Simulation summary

monoclinic MgB13H11 (#12) by HSE06 hybrid DFT -> calculated bandgap energy 5.3 eV
tetragonal GaAlS3 (#141), ISPIN = 1 by r²SCAN+rVV10 -> formation energy per atom -1.0 eV atom⁻¹
cubic ScRuGa2 (#225) by r2SCAN meta-GGA -> net magnetic moment μ 0.0 Bohr magnetons per atom
monoclinic AuRuF7 (#15) by r²SCAN+rVV10 -> formation energy per atom -1.6 eV atom⁻¹
monoclinic Ti3NbO8 (#10) by r²SCAN+DMFT at 600 K, paramagnetic -> DMFT mass renormalization 1.02, linear specific-heat coefficient γ (DMFT, per f.u.) 16.6 mJ/(mol K²), max. local √⟨m_z²⟩ (DMFT) 1.36 μB, largest long-time local moment (z component, paramagnetic DMFT) 0.12 μB, paramagnetic DMFT band gap 0.0 eV
orthorhombic Na3Ni7Al6O24 (#38) by HSE06 hybrid DFT -> net magnetic moment μ 0.1 Bohr magnetons per atom
cubic MgRu3Sb3 (#230) by r²SCAN+rVV10 -> net magnetic moment μ 0.0 Bohr magnetons per atom
monoclinic SrTi3Au5 (#11) by r2SCAN meta-GGA -> volume 20 Å3/atom
orthorhombic GaZr3N5 (#55) by r2SCAN meta-GGA -> ρ_calc 5.84 g/cm3, energy relative to competing phases 83 meV atom⁻¹, cohesive energy Ec 6.34 eV atom⁻¹
InSn3Sb (C2/m) by r²SCAN+rVV10 -> net magnetic moment μ 0.0 Bohr magnetons per atom
trigonal Ba5CAs2 (#147) by r2SCAN meta-GGA -> formation energy per atom -0.8 eV atom⁻¹
Ge2Se5 (C2221) by r²SCAN+rVV10 -> calculated direct band gap 1.36 eV
tetragonal SnGe2Si (#122) by r2SCAN meta-GGA -> volume 25 Å3/atom
monoclinic CaBe5P4 (#10) by r2SCAN meta-GGA -> formation energy per atom -0.6 eV atom⁻¹
trigonal PbSnMoO6 (#143) by r2SCAN meta-GGA -> rigidity modulus 33 GPa, Young's modulus 84 GPa
monoclinic In2Ta2O5 (#6) by r2SCAN meta-GGA -> formation energy per atom -2.3 eV atom⁻¹
trigonal Nb5N4 (#150) by r2SCAN meta-GGA -> net magnetic moment μ 0.0 Bohr magnetons per atom
FeRuPt2 (I4/mmm) by r2SCAN meta-GGA -> net magnetic moment μ 1.1 Bohr magnetons per atom
tetragonal ZnMnO2 (#122) by r²SCAN+U -> volume 13 Å3/atom
monoclinic LaRuB (#14) by r2SCAN meta-GGA -> net magnetic moment μ 0.0 Bohr magnetons per atom
monoclinic LaGa2P3 (#7) by r²SCAN+rVV10 -> ρ_calc 4.56 g/cm3, energy relative to competing phases 63 meV atom⁻¹, cohesive energy Ec 4.37 eV atom⁻¹, total DOS at the Fermi energy 0.03 per eV per atom
hexagonal Cr5Ge3C (#193) by r2SCAN meta-GGA -> volume 13 Å3/atom
orthorhombic Fe3B4 (#71) by r2SCAN meta-GGA -> formation energy per atom -0.2 eV atom⁻¹
trigonal GaRhF6 (#162) by r2SCAN meta-GGA -> formation energy per atom -2.2 eV atom⁻¹
monoclinic TiWO5 (#14) by r2SCAN meta-GGA -> net magnetic moment μ 0.0 Bohr magnetons per atom
orthorhombic Th3IrH4O4 (#38) by r²SCAN+rVV10 -> net magnetic moment μ 0.0 Bohr magnetons per atom
triclinic Sr2CuNiCoFeN4 (#1) by r2SCAN meta-GGA -> largest atom-resolved magnetic moment 3.05 μB, net magnetization 0.13 T, modulus of the electron spin polarization P(EF) 36 %, E(lowest non-FM order) − E(FM) -139 meV per magnetic atom
AgPdNbO4 (Imm2) by r2SCAN meta-GGA -> ρ_calc 6.87 g/cm3, energy relative to competing phases 105 meV atom⁻¹, cohesive energy Ec 5.10 eV atom⁻¹
triclinic IrMo3Te5 (#2), ISPIN = 1 by r²SCAN+rVV10 -> ρ_calc 7.55 g/cm3, cohesive energy Ec 4.52 eV atom⁻¹, total DOS at the Fermi energy 0.258 per eV per atom
triclinic Sc3O5 (#1) by r2SCAN meta-GGA -> ρ_calc 3.68 g/cm3, energy relative to competing phases 107 meV atom⁻¹, cohesive energy Ec 6.80 eV atom⁻¹
monoclinic Pb7C2 (#11) by r2SCAN meta-GGA -> formation energy per atom 0.0 eV atom⁻¹
BaAl2Ge (Pnma) by r2SCAN meta-GGA -> net magnetic moment μ 0.0 Bohr magnetons per atom